- P-doped silica glass (PSG, atomic P/Si = 1/8, Si32P4O74 supercell), reaction P=O + H2 → P(H)-OH of one molecule with one P=O bond, at one 1.46 Å bond picked for a low transition state, with the attacked P bonded to 4 O, and the double bond's O to 1 P: PBE0-D3(BJ) on r²SCAN+rVV10 geometries (remark: the glass is a bond-switching model) calculated zone-center band gap of the bare supercell before adding the molecule 7.32 eV, calculated supercell band gap at Γ with the unreacted molecule nearby 7.36 eV, calculated band gap Eg of the simulation cell (Γ point, product) 7.32 eV
- silicon-rich hydrogenated amorphous silicon nitride (SiN:H) with 13% H (modelled as Si52N56H16), reaction Si-Si + H2 → Si-H + H-Si of one molecule with one Si-Si bond, at one 2.37 Å bond picked as typical, with the attacked Si bonded to 2 N and 2 Si, and the leaving Si to 1 H, 2 N and 1 Si at angles of 100°, 114° and 119° to the bond: PBE0-D3(BJ) on r²SCAN+rVV10 geometries (remark: the glass is a bond-switching model; the highest of 2 saddles; a higher saddle may lie on the way) calculated Eg (Γ point, TS) 3.34 eV
- amorphous SiBCN with 8 at.% H (Si28B24N54C8H10 model), reaction B-N + HBr → B-Br + H-N of one molecule with one B-N bond, at one 1.43 Å bond picked as typical, with the attacked B bonded to 2 N and 1 C, and the leaving N to 2 B and 1 Si at angles of 107° and 120° to the bond: PBE0-D3(BJ) on r²SCAN+rVV10 geometries (remark: the glass is a bond-switching model; this glass's gap and easiest reactions may be those of defects; the highest of 2 saddles; the attacked bond doesn't fully break) calculated Eg (Γ point, TS) 3.87 eV
- GeS2 in the amorphous state, reaction S-S + CH3OH → S-OCH3 + H-S of one molecule with one S-S bond, at one 2.06 Å bond picked for a low transition state, with the attacked S bonded to 1 S and 1 Ge, and the leaving S to 1 S and 1 Ge at an angle of 100° to the bond: r²SCAN+rVV10 (remark: a learned potential made the glass) calculated zone-center band gap of the bare supercell before adding the molecule 1.50 eV, calculated supercell band gap at Γ with the unreacted molecule nearby 1.51 eV, calculated band gap Eg of the simulation cell (Γ point, product) 1.58 eV
- La2Si2O7 in the amorphous state, reaction Si-O + NH3 → Si-NH2 + H-O of one molecule with one Si-O bond, at one 1.71 Å bond picked as typical, with the attacked Si bonded to 4 O, and the leaving O to 2 Si and 1 La at angles of 88° and 127° to the bond: PBE0-D3(BJ) on r²SCAN+rVV10 geometries (remark: a learned potential made the glass) calculated zone-center band gap of the bare supercell before adding the molecule 6.68 eV, calculated supercell band gap at Γ with the unreacted molecule nearby 6.80 eV, calculated band gap Eg of the simulation cell (Γ point, product) 6.75 eV
- Si42C10O64 model of amorphous silicon oxycarbide containing 9 at.% carbon and no hydrogen, reaction Si-O + CH3OH → Si-OCH3 + H-O of one molecule with one Si-O bond, at one 1.66 Å bond picked as typical, with the attacked Si bonded to 3 O and 1 C, and the leaving O to 2 Si at an angle of 129° to the bond: r²SCAN+rVV10 (remark: the glass is a bond-switching model) calculated zone-center band gap of the bare supercell before adding the molecule 5.45 eV, calculated supercell band gap at Γ with the unreacted molecule nearby 4.97 eV, calculated Eg (Γ point, TS) 5.48 eV, calculated band gap Eg of the simulation cell (Γ point, product) 5.47 eV
- non-crystalline SiOₓ of composition x = 1.75 (Si40O70 cell), reaction Si-O + HCl → Si-Cl + H-O of one molecule with one Si-O bond, at one 1.65 Å bond picked for a low transition state, with the attacked Si bonded to 3 O and 1 Si, and the leaving O to 2 Si at an angle of 146° to the bond: PBE0-D3(BJ) on r²SCAN+rVV10 geometries (remark: the glass is a bond-switching model) calculated zone-center band gap of the bare supercell before adding the molecule 6.75 eV, calculated supercell band gap at Γ with the unreacted molecule nearby 6.75 eV, calculated Eg (Γ point, TS) 6.63 eV, calculated band gap Eg of the simulation cell (Γ point, product) 7.11 eV
- amorphous SiOₓ with x = 1.5 (modelled as Si44O66), reaction Si-Si + HCl → Si-Cl + H-Si of one molecule with one Si-Si bond, at one 2.38 Å bond picked for a low transition state, with the attacked Si bonded to 3 O and 1 Si, and the leaving Si to 2 O and 2 Si at angles of 108°, 108° and 115° to the bond: PBE0-D3(BJ) on r²SCAN+rVV10 geometries (remark: the glass is a bond-switching model; the highest of 2 saddles) calculated Eg (Γ point, TS) 4.60 eV
- amorphous SiOCN with 11 at.% H (Si40O40N18C10H14 model), reaction Si-O + CH3OH → Si-OCH3 + H-O of one molecule with one Si-O bond, at one 1.63 Å bond picked for a low transition state, with the attacked Si bonded to 4 O, and the leaving O to 2 Si at an angle of 156° to the bond: PBE0-D3(BJ) on r²SCAN+rVV10 geometries (remark: the glass is a bond-switching model) calculated zone-center band gap of the bare supercell before adding the molecule 6.46 eV, calculated supercell band gap at Γ with the unreacted molecule nearby 6.42 eV, calculated Eg (Γ point, TS) 6.41 eV, calculated band gap Eg of the simulation cell (Γ point, product) 6.43 eV
- hydrogenated amorphous silicon, with 10% H (modelled as H12Si108), reaction Si-H + HCl → Si-Cl + H2 of one molecule with one Si-H bond, at one 1.49 Å bond picked as typical, with the attacked Si bonded to 2 H and 2 Si, and the leaving H to 1 Si: PBE0-D3(BJ) on r²SCAN+rVV10 geometries (remark: a learned potential made the glass) calculated zone-center band gap of the bare supercell before adding the molecule 2.33 eV, calculated supercell band gap at Γ with the unreacted molecule nearby 2.32 eV, calculated Eg (Γ point, TS) 2.31 eV, calculated band gap Eg of the simulation cell (Γ point, product) 2.31 eV
- amorphous Al2SiO5, reaction Si-O + HCl → Si-Cl + H-O of one molecule with one Si-O bond, at one 1.61 Å bond picked as typical, with the attacked Si bonded to 4 O, and the leaving O to 2 Si at an angle of 144° to the bond: PBE0-D3(BJ) on r²SCAN+rVV10 geometries (remark: a learned potential made the glass) calculated zone-center band gap of the bare supercell before adding the molecule 6.62 eV, calculated supercell band gap at Γ with the unreacted molecule nearby 6.11 eV, calculated Eg (Γ point, TS) 6.41 eV, calculated band gap Eg of the simulation cell (Γ point, product) 6.49 eV
- La2Hf2O7 in the amorphous state, reaction Hf-O + H2 → Hf-H + H-O of one molecule with one Hf-O bond, at one 1.98 Å bond picked for a low transition state, with the attacked Hf bonded to 6 O, and the leaving O to 1 Hf and 2 La at angles of 106° and 128° to the bond: r²SCAN+rVV10 (remark: a learned potential made the glass; the attacked bond doesn't fully break) calculated Eg (Γ point, TS) 3.67 eV, calculated band gap Eg of the simulation cell (Γ point, product) 4.08 eV